DFT results

(001)-oriented tetragonal gamma-lithium aluminate surface, slab thickness = 9.4 Å / DFT (PBE) (remark: doubtful: it includes the strain energy of another functional's geometry) / surface energy γ: 1.7 J/m2
(10-11)-oriented Sb3In2 surface [P-3m1, #164], slab thickness = 7.1 Å / PET-OMAD-S (machine-learned potential) / surface energy γ: 0.4 J/m2